Simulation summary

TASK run on O vacancy near the interface between amorphous Al2O3 and bixbyite In2O3(001), Al2O3 on top, d = 4.0 Å from interface 1 into a-Al2O3, local coordination 3 × Al (remark: one site in one model; includes a wider rearrangement of the stack; not converged with the cell's size; a lower structure may be missing; the same calculation in HSE06 missed its lab check) finished: effective correlation energy U_eff at charge state +1 = -0.89 eV
r2SCAN+rVV10 run on AlSb (110) surface, otherwise clean, reaction CH3* + H* → CH4(g) (recombinative desorption) at two top atoms that face each other across a trough (Al-CH3 and Sb-H), surface cell area 1.61 nm² finished: net charge of the reacting Al atom from Bader analysis of the transition state = 1.88 e, net charge of the reacting Sb atom from Bader analysis of the transition state = -1.40 e, net charge of the reacting H atom from Bader analysis of the transition state = 0.07 e, net charge of the reacting C atom from Bader analysis of the transition state = -0.69 e
HSE06-D3(BJ)//r2SCAN+rVV10 run on α-cristobalite SiO2(101) with 4.9 NH2 per nm², etch step (*O)3SiF + HF(g) + H2O(g) → (*O)2SiF2 + *OH + H2O(g) (HF breaking the Si-O back bond, with H2O as the proton's relay), 1.63 nm² cell (remark: not checked against measurements; a better way to the gas may need less; the surface is metastable, as it has a lower form) finished: desorption energy E_des of the volatile product = 0.46 eV
r2SCAN+rVV10 run on TeO2 in the amorphous state, reaction Te-O + H2O → Te-OH + H-O of one molecule with one Te-O bond, representative scissile bond of 2.13 Å, attacked Te center 4-fold coordinated by O, departing O 2-fold by Te with a bond angle of 132° (remark: this method missed its lab check on reaction energies; a learned potential made the glass; other bonds change too) finished: reaction energy relative to the gas-phase molecule and the pristine glass (negative = exothermic) = -0.09 eV
PBEsol on HSE06 geometries run on ordered Hf0.5Zr0.5O2 (Pc), complex formed by hafnium-site tungsten and interstitial oxygen, polar orthorhombic phase, Hf and Zr in alternate (001) planes, charge +1, spin 1/2, about C1 symmetry, nucleus: O with 1 Hf at 1.97 Å and 2 Zr at 2.01 to 2.08 Å, 2.48 Å from the atom with the most spin (remark: this charge is never the stable one) finished: ¹⁷O isotropic hyperfine coupling constant = -2.46 MHz, uniaxial hyperfine constant b of the oxygen-17 nucleus (A∥ = a + 2b) = -3.22 MHz, ¹⁷O NQCC = 0.87 MHz, atomic spin population (Voronoi partitioning) = 0.018 electrons
DD-PBE0 on HSE06 geometries run on baddeleyite (ZrO2), zirconium-site molybdenum, charge 0, spin 1, about C1 symmetry, nucleus: O with 1 Mo at 2.05 Å and 2 Zr at 2.06 to 2.13 Å, 2.05 Å from the atom with the most spin finished: ¹⁷O isotropic hyperfine coupling constant = 1.70 MHz, uniaxial hyperfine constant b of the oxygen-17 nucleus (A∥ = a + 2b) = -3.00 MHz, ¹⁷O NQCC = -2.96 MHz, atomic spin population (Voronoi partitioning) = 0.074 electrons
PBEsol ΔSCF on r2SCAN+rVV10 geometries run on clean Ru(0001) surface, C atom (bonded to 3 H and C; C-C 1.51 Å) of intact adsorbed (3-aminopropyl)triethoxysilane, adsorbed at a surface density of 0.63 × 10¹⁴ per cm² (remark: its lab check passed, but had no case like this; a charge-transfer final state, so the main line may lie higher) finished: C 1s core-level binding energy relative to E_F (calibrated against one experimental peak) = 286.48 eV
TASK run on an O vacancy with added N near the interface of amorphous HfO2 on amorphous In2O3, 2.0 Å into the amorphous HfO2 from interface 1 (remark: one site in one model; the defect moves or rebonds away from this site; includes a wider rearrangement of the stack; the same calculation in HSE06 missed its lab check) finished: +4/+1 trap level above the valence band edge of amorphous In2O3 = 1.24 eV
RPBE at r2SCAN's lattice run on Al1 N1, complex formed by aluminum-site boron and aluminum-site yttrium, charge -1, Cs symmetry, local vibrational mode: the highest of 3, mainly a stretch of N-B finished: ω_harm = 979 cm-1
LAK on r2SCAN geometries run on amorphous InZnO_x (In/Zn = 5/1), O atom (bonded to 3 In; 2.72 Å from the defect) at an O vacancy (charge 0; the missing O was bonded to 3 In and 1 Zn; nearest metals In at 2.1 Å, Zn at 2.1 Å, In at 2.1 Å, In at 2.4 Å and In at 3.8 Å) (remark: such values missed their lab check; a learned potential made the glass; it may ionize in a larger cell; the sign means little, as η is near 1) finished: ¹⁷O quadrupole coupling C_Q (eQV_zz/h) = 1.36 MHz
LC-ωPBE-D3(BJ)/SMD//B3LYP-D4 run on the aqueous cleavage of the Si-N bond of Si(CH3)(OH)2-NHSiH3 (a cluster model of SiCN) by F⁻ with NH4⁺, 3 further explicit waters, etchant at 1 mol/L, its parts already together, associative path (remark: this method missed its lab check) finished: G(product complex) − G(separated reactants) at 25 °C = -2.6 kJ mol⁻¹
HISS run on near-interface N vacancy in Si3N4/GaN(1-100), 0.5 Å into the GaN from interface 2, at a site bonded to 3 Ga + 1 Si, Fermi level at the VBM of GaN, against N2 molecules (remark: one site in one model; includes a wider rearrangement of the stack; not converged with the cell's size; not checked against measurements) finished: ΔE_f, charge state +3 = -1.47 eV, ΔE_f, charge state +2 = 0.74 eV
dielectric-dependent r2SCAN hybrid on r2SCAN geometries run on As1 Ga1 (F-43m), H interstitial at the Ga core of the perfect 60° dislocation, Burgers vector 1/2⟨110⟩, line along ⟨110⟩, glide plane (111), core structure: glide set, with a 5/7 ring and a single period, one defect per 16.0 Å of line (remark: the same calculation in r2SCAN missed its lab check in Si; includes the potential of a charged line, which depends on the cell) finished: binding energy to the dislocation (positive = attractive) for a mid-gap Fermi level, charge state -1 at the core and +1 in the bulk = 1.31 eV
HSE06 run on Ga1 N1, gallium-site technetium, charge +1, spin 1/2, about Cs symmetry, nucleus: N with 1 Tc at 1.92 Å and 3 Ga at 1.98 to 2.01 Å, 1.92 Å from the atom with the most spin finished: isotropic hyperfine parameter A_iso of ¹⁴N = -1.91 MHz, ¹⁴N anisotropic hyperfine constant b (A∥ = a + 2b) = 2.54 MHz, e²Qq/h (¹⁴N) = 0.10 MHz, atomic spin population (Voronoi partitioning) = 0.041 electrons, PAW-sphere p spin population of the atom = 0.015 electrons
ωB97M-V/C-PCM//B3LYP-D4 run on aqueous cleavage of the Sn-O bond of Sn(CH3)(OH)2-OSn(OH)2CH3 (a cluster model of a tin-oxo resist) by Cl⁻, 3 additional explicit water molecules, 1 M etchant, pathway in which the metal first binds the incoming group (remark: this method missed its lab check; includes the metal's uptake of water; the metal may hold too few waters; forms with a further bridge, which can be much lower, were left out) finished: Gibbs free energy of the reactant complex relative to the separated reactants at 25 °C = -13.4 kJ mol⁻¹, Gibbs free energy of the first transition state (Sn-Cl bond formation) relative to the separated reactants at 25 °C = -11.5 kJ mol⁻¹, ΔG(isolated reactants → transition state 2) for cleavage of the Sn–O bond at 25 °C = -4.8 kJ mol⁻¹, G(product complex) − G(separated reactants) at 25 °C = -16.1 kJ mol⁻¹
PBEsol run on Al,Gd-codoped polar orthorhombic (Pca2_1) HfO2 with Al on 6.25% and Gd on 6.25% of the cation sites and compensating vacancies on 3.12% of the O sites, unstressed, disorder represented by a single Hf28Al2Gd2O62 quasirandom cell (remark: not checked against measurements; the polar phase is strongly distorted) finished: lattice parameter a = 5.194 Å, b lattice parameter = 5.055 Å, cell length c = 5.055 Å
HSE06 run on substrate-free 1L-GaSe with one adsorbed Sb atom (remark: not checked against measurements) finished: binding energy of the free neutral atom to the sheet (positive if bound) = 0.03 eV
r2SCAN on HSE06 geometries run on beta-Ga2O3 (C2/m), complex formed by oxygen-site chlorine and gallium-site magnesium, charge +1, spin 1/2, on the O site with 3 Ga at a mean 1.91 Å and the Ga site with 6 O at a mean 2.00 Å, about C1 symmetry, nucleus: Cl with 2 Ga at 2.24 to 2.40 Å and 1 Mg at 2.40 Å, part of the defect, 3.14 Å from the atom with the most spin (remark: the isotropic part lacks core polarization; in a test radical the isotropic part was over 25% off the all-electron value) finished: a_iso(³⁵Cl) = -1.07 MHz, A_aniso(³⁵Cl) (A∥ = A_iso + 2A_aniso) = -0.14 MHz
r2SCAN run on amorphous GaZnO_x (Ga/Zn = 5/1), O atom (bonded to 3 Ga; 3.33 Å from the defect) at interstitial H (charge -1; as a hydroxyl; nearest metals Ga at 2.4 Å, Zn at 2.5 Å, Zn at 2.5 Å, Ga at 2.6 Å and Ga at 2.7 Å) (remark: such values missed their lab check; a learned potential made the glass; metals trap two of the electrons; includes a lasting rearrangement of the glass) finished: ¹⁷O quadrupole coupling C_Q (eQV_zz/h) = 6.49 MHz, electric field gradient asymmetry parameter = 0.42
PBEsol run on one adsorbed Ta atom on a (111)-oriented Pt substrate compressed by 1.5% along both in-plane directions (remark: the same calculation in r2SCAN+rVV10 missed its lab check on metal adatoms) finished: atomic adsorption energy with respect to the isolated atom (negative means binding) = -8.498 eV
harmonic transition-state theory on rev-vdW-DF2 run on surface reaction SiBr2Cl2(a) → SiBr2Cl(a) + Cl(a) on the Si termination of HfSi(210) (unit cell axes b < c < a) (remark: this method missed its lab check on barriers; the saddle is mainly another motion than the bond's breaking) finished: log10 of the forward rate constant in s⁻¹ at 200 °C = 9.8, log10 of the forward rate constant in s⁻¹ at 300 °C = 10.3, log10 of the forward rate constant in s⁻¹ at 400 °C = 10.6, common logarithm of the rate constant of the back reaction in s⁻¹ per site, at 300 °C and unit coverages = -10.8, log10 of the probability of reaction per surface impingement from the gas at 300 °C = -0.2
r2SCAN with semicore states run on amorphous indium gallium zinc oxide with an atomic ratio of In:Ga:Zn = 3:2:1, Ga atom (bonded to 4 O at 1.79 to 1.93 Å), defect-free, melt-quenched sample 4 (remark: such values missed their lab check; a learned potential made the glass) finished: NQCC C_Q for Ga-71 = 23.8 MHz
HSE06 on r2SCAN geometries run on amorphous indium gallium zinc oxide with an atomic ratio of In:Ga:Zn = 5:1:3, Ga atom (bonded to 4 O; 3.71 Å from the defect) at an O vacancy holding one H (charge +1; as H on metal; the missing O was bonded to 4 In; nearest metals In at 2.0 Å, In at 2.0 Å, In at 2.3 Å, In at 3.6 Å and In at 3.6 Å) (remark: such values missed their lab check; a learned potential made the glass) finished: NQCC C_Q for Ga-71 = -16.7 MHz
harmonic transition-state theory on rev-vdW-DF2 run on reaction Si3H8* → SiH3SiHSiH3* + H* on Si-terminated MnP-type RhSi(011) (axes b < a < c) precovered with 4.4 PF3 per nm², 1.58 nm² surface supercell (remark: this method missed its lab check on clean surfaces' barriers; it may split as it lands) finished: log10 of the forward rate constant in s⁻¹ at 200 °C = 5.1, log10 of the forward rate constant in s⁻¹ at 300 °C = 6.1, log10 of the forward rate constant in s⁻¹ at 400 °C = 6.7